Relaxed structures from a DFT study of interstitial Ni at the Si core of the Frank partial of vacancy type in SiC (P63mc)

They can include metastable forms and reference structures, such as a clean host or a free molecule. Learned potentials proposed many of the starting structures, and made any amorphous part.

The defect in the dipole's cell (C360NiSi360, charge -1, net moment 1 μB), relaxed in r2SCAN:
721
Lattice="15.9459 -19.0004 0.0069 16.0182 19.0004 0.1043 0 0 12.3107" pbc="T T T"
Si 19.471 -8.44 0.045
C 14.192 -6.488 0.045
C 21.251 -9.002 0.051
Si 24.8 -8.045 0.069
C 19.477 -6.553 0.061
C 24.803 -6.178 0.071
Si 15.978 -5.932 0.058
Si 21.233 -5.871 0.067
C 16.023 -4.063 0.086
C 21.246 -4.009 0.079
C 10.706 -3.707 0.06
Si 17.786 -3.441 0.086
Si 12.545 -3.336 0.089
Si 22.987 -3.325 0.077
C 17.855 -1.569 0.11
C 23.143 -1.437 0.086
Si 16.122 -0.937 0.126
Si 21.346 -0.912 0.093
C 16.116 0.927 0.143
C 21.273 0.91 0.1
Si 24.486 1.249 0.147
Si 19.543 1.538 0.112
C 8.986 2.863 0.114
C 14.289 3.408 0.14
C 19.49 3.414 0.109
Si 10.731 3.745 0.142
Si 21.253 3.972 0.107
Si 16.029 4.052 0.122
C 10.687 5.603 0.108
Si 7.117 5.745 0.064
C 21.275 5.843 0.095
C 16.008 5.926 0.104
Si 12.457 6.372 0.107
Si 17.77 6.564 0.096
C 7.127 7.651 0.064
C 12.468 8.25 0.091
C 17.768 8.457 0.083
Si 10.661 8.681 0.085
Si 15.992 9.072 0.085
C 10.665 10.561 0.07
C 12.684 -1.511 0.163
Si 10.975 -0.87 0.218
Si 14.384 1.548 0.175
C 11.038 0.918 0.276
Si 9.219 1.023 0.389
Si 6.357 0.228 1.226
C 7.998 -3.319 1.408
Si 4.462 -2.309 1.428
C 4.501 -0.361 1.357
C 16.79 -16.758 1.491
C 18.62 -14.204 1.528
C 13.24 -14.035 1.522
Si 15.035 -13.49 1.527
C 15.044 -11.571 1.549
C 9.732 -11.091 1.53
Si 13.288 -10.821 1.544
C 7.946 -8.383 1.509
Si 11.514 -8.142 1.543
C 6.166 -5.676 1.482
Si 7.97 -5.225 1.467
C 2.637 -2.909 1.461
Si 0.801 0.317 1.454
C 6.35 2.283 1.482
Si 2.667 2.873 1.481
Si 20.407 -13.522 1.551
C 20.401 -11.593 1.575
Si 18.607 -11.001 1.564
C 18.596 -9.101 1.579
C 13.266 -8.928 1.557
C 23.924 -8.753 1.605
Si 16.828 -8.46 1.575
Si 22.118 -8.31 1.594
C 16.84 -6.571 1.595
C 22.116 -6.444 1.604
C 11.518 -6.261 1.556
Si 18.607 -5.94 1.602
Si 13.337 -5.832 1.586
Si 23.867 -5.716 1.608
C 18.64 -4.069 1.62
C 13.392 -3.983 1.624
C 23.844 -3.9 1.612
Si 15.176 -3.42 1.628
Si 20.392 -3.407 1.619
Si 9.816 -3.012 1.603
Si 25.489 -2.965 1.611
C 29.12 -2.943 1.603
C 20.481 -1.549 1.631
Si 24.227 -1.08 1.614
Si 18.726 -0.94 1.643
C 30.913 -0.314 1.586
C 25.36 0.436 1.606
Si 27.232 0.521 1.604
Si 22.263 1.469 1.645
C 27.386 2.526 1.613
Si 29.198 3.024 1.611
Si 8.036 3.306 1.628
C 22.11 3.34 1.635
Si 23.892 3.796 1.621
Si 18.64 4.046 1.646
C 8.029 5.217 1.616
C 23.937 5.651 1.623
C 13.369 5.838 1.649
C 18.638 5.925 1.635
Si 25.759 6.006 1.626
Si 9.777 6.096 1.64
Si 15.124 6.532 1.641
Si 20.413 6.502 1.628
C 9.798 7.98 1.626
Si 7.982 8.371 1.606
C 15.122 8.418 1.627
C 20.415 8.387 1.619
Si 23.994 8.728 1.621
Si 13.329 8.937 1.627
Si 18.655 9.071 1.62
C 13.319 10.834 1.613
C 18.643 10.97 1.608
Si 11.511 11.299 1.609
Si 22.202 11.413 1.606
Si 16.86 11.625 1.609
C 11.498 13.214 1.603
C 16.848 13.546 1.597
Si 13.223 14.082 1.602
Si 18.643 14.167 1.587
Si 14.982 16.748 1.586
C 15.264 -1.556 1.663
Si 13.541 -0.916 1.698
C 13.56 0.925 1.725
C 18.693 0.923 1.655
Si 16.958 1.558 1.673
C 11.675 3.32 1.692
C 16.891 3.435 1.66
Si 13.407 3.988 1.676
C 9.946 -1.18 1.788
Si 11.823 1.506 1.788
C 8.762 -0.071 2.038
C 7.284 -0.564 2.61
Si 7.181 -2.513 2.903
Si 3.574 0.301 2.93
C 14.053 -16.697 3.042
Si 15.879 -16.104 3.038
Si 8.847 -7.847 3.047
C 8.832 -5.948 3.024
Si 5.314 -4.951 3.015
C 5.349 -3.007 2.976
C 1.736 -0.331 2.976
C 3.591 2.234 3.01
Si 5.405 2.905 3.031
C 15.917 -14.176 3.062
Si 17.714 -13.56 3.071
Si 12.385 -13.296 3.064
C 17.718 -11.641 3.096
C 12.386 -11.379 3.08
Si 15.942 -10.973 3.092
Si 21.264 -10.889 3.122
Si 10.638 -10.562 3.069
C 15.934 -9.077 3.108
C 21.251 -9.002 3.128
C 10.602 -8.671 3.075
Si 14.177 -8.366 3.102
Si 19.471 -8.439 3.123
Si 24.8 -8.044 3.145
C 19.477 -6.553 3.139
C 14.192 -6.488 3.122
C 24.803 -6.178 3.145
Si 15.978 -5.932 3.135
Si 21.233 -5.871 3.143
Si 10.66 -5.571 3.095
Si 26.521 -5.261 3.149
C 10.706 -3.707 3.138
Si 22.987 -3.325 3.149
C 26.492 -3.332 3.149
Si 28.172 -2.338 3.143
C 23.144 -1.436 3.148
C 28.101 -0.276 3.145
Si 29.982 0.346 3.134
Si 24.49 1.249 3.058
C 5.384 4.869 3.082
Si 7.117 5.745 3.143
C 7.127 7.651 3.143
C 10.665 10.561 3.15
C 21.303 10.845 3.147
Si 14.177 11.544 3.148
Si 19.539 11.581 3.145
C 14.154 13.479 3.137
C 19.531 13.501 3.129
Si 15.934 14.178 3.133
C 15.917 16.105 3.12
Si 17.737 16.744 3.102
C 16.023 -4.063 3.162
C 21.246 -4.009 3.154
Si 17.786 -3.441 3.16
Si 12.545 -3.336 3.167
C 17.855 -1.569 3.176
C 12.684 -1.511 3.24
Si 16.121 -0.937 3.198
Si 21.347 -0.913 3.17
C 16.115 0.927 3.215
C 21.274 0.912 3.19
Si 19.542 1.539 3.193
C 8.986 2.863 3.192
C 24.72 3.098 3.157
Si 26.552 3.322 3.153
C 14.289 3.408 3.217
C 19.489 3.415 3.183
Si 10.731 3.745 3.22
Si 21.251 3.974 3.163
Si 16.029 4.052 3.199
C 26.608 5.257 3.162
C 10.687 5.603 3.186
C 21.274 5.844 3.162
C 16.008 5.926 3.181
Si 23.07 6.335 3.153
Si 12.457 6.372 3.185
Si 17.77 6.564 3.172
C 12.468 8.25 3.169
C 23.073 8.21 3.156
C 17.768 8.457 3.161
Si 10.661 8.681 3.163
Si 21.319 8.953 3.155
Si 15.992 9.072 3.163
C 15.976 10.973 3.15
Si 10.975 -0.87 3.296
Si 14.383 1.548 3.25
C 11.038 0.918 3.353
Si 9.219 1.023 3.466
Si 6.356 0.228 4.304
C 4.498 -0.361 4.434
Si 7.97 -5.225 4.545
C 7.998 -3.319 4.486
C 2.635 -2.908 4.538
Si 4.461 -2.31 4.506
Si 0.808 0.315 4.527
C 16.789 -16.759 4.569
C 18.62 -14.204 4.606
C 13.234 -14.039 4.601
Si 15.031 -13.493 4.605
Si 20.406 -13.521 4.629
C 15.042 -11.572 4.626
C 9.728 -11.081 4.602
Si 18.607 -11.001 4.641
Si 13.287 -10.821 4.622
C 13.265 -8.928 4.635
C 7.944 -8.383 4.586
Si 11.513 -8.145 4.621
C 11.517 -6.263 4.634
C 6.165 -5.676 4.56
C 25.288 0.424 4.648
C 6.35 2.283 4.559
Si 2.667 2.873 4.56
C 20.401 -11.592 4.653
C 18.596 -9.102 4.656
C 23.925 -8.749 4.684
Si 16.827 -8.461 4.653
Si 22.117 -8.31 4.672
C 16.839 -6.572 4.672
C 22.115 -6.446 4.681
Si 18.605 -5.943 4.679
Si 13.336 -5.832 4.663
Si 23.866 -5.721 4.681
C 18.634 -4.072 4.696
C 13.393 -3.983 4.701
C 23.842 -3.91 4.683
Si 15.177 -3.42 4.705
Si 20.384 -3.414 4.691
Si 9.816 -3.012 4.681
Si 25.485 -2.972 4.688
C 29.134 -2.969 4.666
C 15.267 -1.556 4.739
C 20.452 -1.557 4.691
Si 24.196 -1.113 4.683
Si 18.708 -0.941 4.712
C 30.936 -0.319 4.655
Si 27.207 0.512 4.691
C 18.675 0.924 4.73
Si 16.946 1.559 4.748
C 27.373 2.519 4.694
Si 29.191 3.017 4.69
Si 8.037 3.306 4.706
C 16.89 3.436 4.737
C 22.085 3.369 4.707
Si 23.87 3.824 4.666
Si 18.64 4.048 4.721
C 8.029 5.216 4.694
C 23.928 5.667 4.686
C 13.369 5.839 4.727
C 18.639 5.926 4.712
Si 25.75 6.026 4.69
Si 9.776 6.096 4.718
Si 15.124 6.533 4.719
Si 20.416 6.497 4.703
C 9.797 7.98 4.704
Si 7.982 8.373 4.684
C 15.122 8.419 4.705
C 20.418 8.384 4.697
Si 23.991 8.727 4.696
Si 13.328 8.94 4.705
Si 18.656 9.069 4.697
C 13.318 10.839 4.691
C 18.643 10.969 4.686
Si 11.508 11.304 4.69
Si 22.202 11.413 4.684
Si 16.86 11.625 4.686
C 11.494 13.223 4.687
C 16.846 13.546 4.674
Si 13.227 14.074 4.673
Si 18.642 14.167 4.665
Si 14.99 16.741 4.658
Si 13.543 -0.916 4.775
C 13.56 0.925 4.801
Si 22.154 1.511 4.751
C 11.675 3.32 4.769
Si 13.407 3.988 4.753
C 9.946 -1.18 4.865
Si 11.823 1.506 4.865
C 8.762 -0.071 5.116
C 7.283 -0.564 5.688
Si 24.306 1.332 5.933
Si 7.181 -2.513 5.981
Si 3.572 0.301 6.009
C 14.041 -16.709 6.12
Si 15.872 -16.107 6.116
C 15.913 -14.179 6.14
Si 17.711 -13.562 6.148
Si 12.38 -13.292 6.142
Si 10.635 -10.565 6.147
Si 8.846 -7.849 6.125
C 8.832 -5.949 6.101
Si 5.314 -4.951 6.092
C 5.348 -3.007 6.054
C 1.734 -0.331 6.056
C 3.591 2.233 6.088
Si 5.405 2.905 6.108
C 17.716 -11.642 6.174
C 12.385 -11.377 6.158
Si 15.941 -10.973 6.17
Si 21.264 -10.887 6.201
C 15.933 -9.077 6.186
C 21.251 -8.999 6.207
C 10.6 -8.673 6.154
Si 14.176 -8.366 6.179
Si 19.47 -8.441 6.201
Si 24.798 -8.036 6.227
C 19.474 -6.556 6.217
C 14.192 -6.489 6.2
C 24.799 -6.165 6.227
Si 15.977 -5.933 6.213
Si 21.229 -5.876 6.22
Si 10.659 -5.571 6.172
Si 26.513 -5.244 6.234
C 16.022 -4.063 6.24
C 21.235 -4.018 6.23
C 10.706 -3.707 6.216
Si 17.786 -3.442 6.239
Si 12.545 -3.336 6.244
Si 22.971 -3.343 6.212
C 26.484 -3.301 6.234
Si 28.195 -2.373 6.199
C 23.064 -1.484 6.178
Si 21.298 -0.933 6.226
C 28.181 -0.365 6.157
Si 30.007 0.332 6.196
C 24.682 3.135 6.206
Si 26.541 3.387 6.196
Si 21.247 3.977 6.25
C 5.384 4.868 6.16
C 26.589 5.293 6.222
Si 7.117 5.745 6.22
C 21.274 5.842 6.248
Si 23.072 6.329 6.235
C 7.127 7.652 6.22
C 23.075 8.205 6.236
C 12.467 8.252 6.247
C 17.768 8.457 6.239
Si 10.659 8.683 6.241
Si 21.32 8.951 6.234
Si 15.992 9.072 6.24
C 10.662 10.564 6.227
C 21.304 10.843 6.224
C 15.976 10.974 6.228
Si 14.177 11.546 6.227
Si 19.539 11.58 6.222
C 14.154 13.481 6.217
C 19.531 13.501 6.206
Si 15.934 14.178 6.212
C 15.916 16.105 6.199
Si 17.736 16.744 6.181
C 17.856 -1.57 6.256
C 12.685 -1.511 6.318
Si 16.121 -0.937 6.277
C 16.109 0.928 6.293
C 21.222 0.903 6.265
Si 14.379 1.548 6.328
Si 19.504 1.543 6.271
C 8.986 2.863 6.27
C 14.288 3.408 6.295
C 19.485 3.417 6.263
Si 10.731 3.745 6.298
Si 16.028 4.053 6.276
C 10.687 5.604 6.264
C 16.008 5.927 6.259
Si 12.456 6.374 6.263
Si 17.771 6.565 6.25
Si 10.976 -0.87 6.374
C 11.038 0.918 6.43
Si 9.219 1.023 6.544
Si 6.356 0.228 7.381
C 4.499 -0.361 7.512
C 16.789 -16.761 7.646
C 6.165 -5.677 7.638
Si 7.97 -5.226 7.622
C 7.998 -3.32 7.564
C 2.635 -2.908 7.616
Si 4.461 -2.31 7.584
Si 0.805 0.314 7.609
C 6.35 2.283 7.637
Si 2.666 2.873 7.637
C 18.619 -14.205 7.683
C 13.231 -14.039 7.677
Si 15.027 -13.494 7.682
Si 20.406 -13.522 7.706
C 15.042 -11.572 7.704
C 20.401 -11.592 7.73
C 9.725 -11.089 7.685
Si 18.606 -11.002 7.719
Si 13.286 -10.82 7.7
C 18.595 -9.103 7.734
C 13.265 -8.927 7.712
Si 16.827 -8.461 7.73
C 7.944 -8.385 7.664
Si 22.121 -8.302 7.75
Si 11.513 -8.145 7.698
C 16.838 -6.573 7.75
C 11.517 -6.263 7.712
Si 13.336 -5.832 7.741
C 30.924 -0.321 7.741
Si 18.642 14.167 7.743
Si 14.987 16.74 7.741
C 23.924 -8.749 7.76
C 22.122 -6.431 7.759
Si 18.604 -5.943 7.757
Si 23.874 -5.682 7.763
C 18.634 -4.072 7.775
C 13.393 -3.983 7.779
C 23.854 -3.848 7.768
Si 15.177 -3.42 7.784
Si 20.385 -3.417 7.774
Si 9.816 -3.012 7.758
C 29.128 -2.96 7.758
Si 25.491 -2.829 7.767
C 15.268 -1.556 7.819
C 20.46 -1.557 7.786
Si 23.929 -1.06 7.774
Si 18.707 -0.943 7.798
Si 27.287 0.047 7.757
C 23.903 0.771 7.775
C 18.662 0.922 7.811
Si 22.095 1.459 7.796
Ni 25.791 1.534 7.766
Si 16.937 1.558 7.829
C 27.326 2.718 7.77
Si 29.166 3.006 7.766
Si 8.037 3.306 7.784
C 11.675 3.32 7.847
C 22.091 3.319 7.79
C 16.888 3.436 7.816
Si 23.863 3.799 7.779
Si 13.407 3.988 7.831
Si 18.637 4.05 7.803
C 8.029 5.217 7.771
C 23.924 5.647 7.778
C 13.369 5.839 7.804
C 18.639 5.927 7.791
Si 25.746 6.015 7.782
Si 9.776 6.097 7.795
Si 15.124 6.533 7.797
Si 20.415 6.501 7.784
C 9.797 7.981 7.781
Si 7.981 8.374 7.761
C 15.122 8.419 7.782
C 20.417 8.386 7.775
Si 23.991 8.725 7.776
Si 13.328 8.94 7.783
Si 18.656 9.07 7.775
C 13.318 10.839 7.769
C 18.643 10.97 7.764
Si 11.508 11.305 7.764
Si 22.202 11.413 7.762
Si 16.86 11.625 7.764
C 11.495 13.222 7.759
C 16.846 13.547 7.752
Si 13.226 14.076 7.757
C 9.947 -1.18 7.943
Si 13.543 -0.916 7.853
C 13.559 0.925 7.881
Si 11.823 1.506 7.943
C 8.762 -0.071 8.194
C 7.283 -0.564 8.765
C 5.348 -3.007 9.132
Si 7.181 -2.513 9.058
C 1.734 -0.332 9.135
Si 3.572 0.301 9.087
C 14.042 -16.708 9.194
Si 15.872 -16.107 9.19
C 15.914 -14.179 9.216
Si 17.711 -13.562 9.225
Si 12.381 -13.291 9.22
C 12.385 -11.376 9.235
Si 15.941 -10.973 9.247
Si 10.635 -10.565 9.228
C 10.6 -8.673 9.232
Si 8.846 -7.849 9.203
C 8.832 -5.949 9.179
Si 10.659 -5.571 9.25
Si 5.314 -4.951 9.17
C 3.591 2.233 9.165
Si 5.405 2.905 9.186
C 5.384 4.868 9.237
C 17.717 -11.642 9.252
Si 21.264 -10.887 9.276
C 15.933 -9.077 9.264
C 21.251 -8.999 9.282
Si 14.176 -8.366 9.257
Si 19.47 -8.441 9.278
Si 24.798 -8.036 9.298
C 19.474 -6.556 9.294
C 14.192 -6.488 9.278
C 24.799 -6.165 9.299
Si 15.977 -5.933 9.291
Si 21.229 -5.876 9.3
Si 26.513 -5.244 9.296
C 16.022 -4.063 9.318
C 21.235 -4.019 9.314
C 10.706 -3.707 9.293
Si 17.786 -3.442 9.319
Si 12.545 -3.336 9.322
Si 22.971 -3.344 9.326
C 26.484 -3.301 9.296
Si 28.196 -2.372 9.319
C 17.856 -1.57 9.341
Si 21.299 -0.933 9.347
Si 30.007 0.332 9.298
C 21.23 0.903 9.335
Si 19.509 1.542 9.346
C 8.986 2.863 9.347
C 24.684 3.138 9.347
C 19.486 3.416 9.34
Si 26.542 3.388 9.349
Si 21.249 3.974 9.334
C 26.59 5.294 9.338
C 10.687 5.603 9.341
Si 7.117 5.745 9.298
C 21.275 5.841 9.321
C 16.008 5.927 9.337
Si 23.072 6.329 9.323
Si 12.456 6.374 9.34
Si 17.771 6.565 9.329
C 7.127 7.652 9.297
C 23.075 8.206 9.316
C 12.467 8.252 9.325
C 17.768 8.457 9.317
Si 10.659 8.683 9.318
Si 21.32 8.951 9.313
Si 15.992 9.072 9.318
C 10.662 10.564 9.303
C 21.304 10.843 9.303
C 15.976 10.974 9.306
Si 14.177 11.546 9.306
Si 19.539 11.581 9.3
C 14.154 13.481 9.298
C 19.531 13.501 9.284
Si 15.934 14.178 9.291
C 15.916 16.105 9.28
Si 17.736 16.744 9.26
C 12.685 -1.511 9.396
C 23.064 -1.487 9.369
Si 16.121 -0.937 9.358
C 28.183 -0.365 9.354
C 16.109 0.927 9.376
Si 14.38 1.548 9.408
C 14.288 3.408 9.373
Si 10.731 3.745 9.375
Si 16.028 4.053 9.356
Si 10.976 -0.87 9.451
C 11.039 0.918 9.509
Si 9.22 1.023 9.622
Si 24.312 1.335 9.609
Si 6.356 0.228 10.459
C 7.998 -3.319 10.641
C 4.498 -0.361 10.59
C 16.79 -16.759 10.722
C 7.944 -8.383 10.742
C 6.165 -5.676 10.715
Si 7.97 -5.225 10.699
C 2.635 -2.908 10.694
Si 4.461 -2.31 10.662
Si 0.808 0.315 10.691
C 6.35 2.283 10.714
Si 2.667 2.873 10.714
C 18.62 -14.204 10.76
C 13.235 -14.039 10.753
Si 15.031 -13.493 10.759
Si 20.406 -13.521 10.783
C 15.043 -11.572 10.781
C 20.402 -11.592 10.807
C 9.728 -11.08 10.768
Si 18.607 -11.001 10.796
Si 13.287 -10.82 10.777
C 18.596 -9.102 10.812
C 13.265 -8.928 10.79
C 23.925 -8.749 10.836
Si 16.827 -8.461 10.808
Si 22.117 -8.31 10.828
Si 11.513 -8.145 10.776
C 16.839 -6.572 10.828
C 22.115 -6.446 10.838
C 11.517 -6.263 10.789
Si 18.605 -5.943 10.835
Si 13.337 -5.832 10.819
Si 23.867 -5.721 10.845
Si 9.816 -3.011 10.836
Si 25.485 -2.972 10.844
C 30.936 -0.319 10.828
Si 27.211 0.512 10.829
C 27.375 2.52 10.843
Si 29.192 3.018 10.842
C 8.029 5.216 10.848
Si 7.982 8.373 10.838
C 13.318 10.839 10.847
C 18.643 10.969 10.842
Si 11.508 11.304 10.839
Si 22.202 11.413 10.84
Si 16.86 11.625 10.842
C 11.494 13.223 10.83
C 16.846 13.546 10.831
Si 13.227 14.074 10.84
Si 18.642 14.167 10.821
Si 14.99 16.742 10.824
C 18.634 -4.072 10.855
C 13.393 -3.983 10.857
C 23.843 -3.911 10.852
Si 15.177 -3.42 10.862
Si 20.384 -3.414 10.857
C 29.134 -2.969 10.85
C 15.267 -1.556 10.898
C 20.453 -1.557 10.881
Si 24.197 -1.111 10.859
Si 13.543 -0.916 10.932
Si 18.709 -0.941 10.884
C 25.299 0.421 10.88
C 18.677 0.924 10.89
Si 22.175 1.505 10.853
Si 16.948 1.558 10.908
Si 8.037 3.306 10.861
C 11.675 3.32 10.925
C 16.89 3.436 10.894
C 22.089 3.366 10.875
Si 23.872 3.827 10.892
Si 13.407 3.988 10.909
Si 18.641 4.047 10.883
C 23.929 5.67 10.871
C 13.369 5.839 10.882
C 18.64 5.925 10.869
Si 25.751 6.027 10.873
Si 9.776 6.096 10.873
Si 15.124 6.533 10.874
Si 20.417 6.496 10.864
C 9.797 7.98 10.859
C 15.122 8.419 10.86
C 20.418 8.383 10.853
Si 23.991 8.727 10.857
Si 13.328 8.94 10.86
Si 18.656 9.069 10.853
C 9.946 -1.18 11.02
C 13.56 0.925 10.96
Si 11.823 1.506 11.022
C 8.762 -0.071 11.271
C 7.283 -0.563 11.843
Si 7.181 -2.513 12.136
Si 5.314 -4.951 12.247
C 5.349 -3.007 12.209
C 1.736 -0.331 12.215
Si 3.574 0.301 12.166
C 3.591 2.234 12.243
C 14.053 -16.697 12.272
Si 15.879 -16.103 12.268
C 15.917 -14.176 12.294
Si 17.714 -13.56 12.303
Si 12.386 -13.295 12.297
C 17.718 -11.641 12.329
C 12.387 -11.378 12.313
Si 15.942 -10.972 12.324
Si 10.639 -10.562 12.307
C 15.934 -9.076 12.341
C 10.602 -8.67 12.311
Si 14.177 -8.366 12.335
Si 8.847 -7.847 12.28
C 8.832 -5.948 12.256
Si 10.66 -5.571 12.327
Si 5.405 2.905 12.263
C 5.384 4.869 12.314
Si 17.737 16.744 12.339
Si 21.264 -10.889 12.355
Si 26.521 -5.261 12.381
C 26.493 -3.331 12.381
Si 28.172 -2.338 12.376
C 28.103 -0.276 12.368
Si 29.983 0.346 12.361
C 24.724 3.101 12.394
Si 26.554 3.323 12.391
C 26.61 5.258 12.397
Si 23.07 6.336 12.404
C 23.073 8.211 12.396
Si 21.319 8.953 12.391
C 21.303 10.845 12.38
C 15.976 10.973 12.384
Si 14.177 11.544 12.385
Si 19.539 11.581 12.378
C 14.154 13.479 12.378
C 19.531 13.501 12.362
Si 15.934 14.178 12.37
C 15.917 16.106 12.36
